VS in P63mc, spins up-down-up-down by HSE06 → magnetization M 0.00 μ_B/atom